Calculated properties

* Mo(110), with half a layer of O in threefold hollows (2×1), surface Mo atom (bonded to 2 O and 10 Mo, and to O of the adsorbate; 1.1 Å below the adsorbate-free surface's top heavy atom) beside intact adsorbed iPrOH, coverage 0.89 per nm²: RPBE ΔSCF on r2SCAN+rVV10 geometries molybdenum 3d5/2 electron binding energy below the Fermi level after calibration against a single experimental peak 228.32 eV, Mo 3d5/2 core-level shift with respect to the substrate line 0.42 eV
* CH₃CH(CH₂)NC* dissociation to CH₃C(CH₂)NC* + H* at the (111) surface of nickel: r2SCAN+rVV10//rev-vdW-DF2 (remark: the same calculation in rev-vdW-DF2 missed its lab check) barrier height from the adsorbed reactant to the transition state 0.35 eV
* α-Al2O3 (R-3c), vacancy of Al, charge +1, spin 1, about C1 symmetry, nucleus: Al with 6 O at 1.84 to 2.01 Å, 1.87 Å from the atom with the most spin, mean of 2 alike: hybrid DFT (HSE06) (remark: the state is in doubt; the isotropic part lacks core polarization) a_iso(²⁷Al) -9.84 MHz, ²⁷Al dipolar hyperfine coupling b (A∥ = a_iso + 2b) 0.66 MHz
* AlH(acac)* on Ru(0001), acac: acetylacetonate: rev-vdW-DF2 r(Al–H) within the adsorbate 1.89 Å
* CH₂C(O)CHNCH/Cu(111): r2SCAN+rVV10//rev-vdW-DF2 (remark: the same calculation in rev-vdW-DF2 missed its lab check) formation energy relative to CH₄(g), NH₃(g), H₂O(g) and H₂(g) 7.20 eV
* gaseous SbCl, name: antimony monochloride: binary-encounter-Bethe (BEB) theory on Hartree-Fock orbitals with an ωB97M-V threshold (remark: not checked against measurements) electron-impact ionization rate constant (Maxwellian EEDF, Te = 2 eV) 6e-16 m³/s, electron-impact ionization rate constant (Maxwellian EEDF, Te = 3 eV) 3.6e-15 m³/s, electron-impact ionization rate constant (Maxwellian EEDF, Te = 5 eV) 1.8e-14 m³/s, electron-impact ionization rate constant (Maxwellian EEDF, Te = 10 eV) 7.5e-14 m³/s
* MgO, point defect Er_{Mg}: DFT (r2SCAN) QTAIM charge of the Er atom with the defect in the +1 charge state 2.07 e
* thiophene adsorbed on bare NiAl(110), associative (non-dissociative) adsorption at 1.08 nm⁻²: r2SCAN+rVV10 (remark: this method missed its lab check) E_ads (negative for stable adsorption) -0.73 eV
* Ta(CH₃O)₃(NH₃)(ads) → Ta(CH₃O)₃(ads) + NH₃(ads) on ε-TaN(10-11) (N termination): rev-vdW-DF2 (remark: this method puts whole depositions too far uphill) ΔEr (each adsorbed species calculated separately) -0.73 eV
* WSi2 (I4/mmm), free-standing 1.95 nm thick (001) film, 15 atomic layers, both faces Si-terminated and cut 1.29 Å above the next W layer, 300 K, current along [010], by projection on atomic spheres: DFT (r2SCAN) layer-resolved ballistic conductance fraction (layer 7 from the top, Si plane) 0.6 %, layer-resolved ballistic conductance fraction (layer 8 from the top, W plane) 9.7 %
* a-SiO₂ with an OH site density of 4.1 sites/nm², reaction O-[C5H13O2Si]* + HfCl4 → O-HfCl3* + [C5H13O2Si]Cl at a full inhibitor layer of trimethoxy(propyl)silane (bound by Si(nPr)(OMe)3 + H* → SiC5H13O2* + CH4O; 2.8 per nm²), simulation cell cross-section 1.45 nm²: r2SCAN+rVV10 (remark: one patch of a glass that a learned potential made; the slab has a lower form) reacting Si–Cl bond distance at the saddle point 3.20 Å, reacting Hf–O bond distance at the saddle point 2.26 Å, reacting Si–O bond distance at the saddle point 2.47 Å, reacting Hf–Cl bond distance at the saddle point 2.46 Å
* otherwise H-terminated Si(001)-(2×1), reaction F* + H* → HF(g) (recombinative desorption) at neighbouring atoms of two dimers in one row (Ge-F and Ge-H), periodic surface cell, 2.36 nm²: r2SCAN+rVV10 (remark: a state with two lone dangling bonds may have a lower, spin-polarized form) zero-point vibrational contribution to the energy of reaction to the separated products -0.01 eV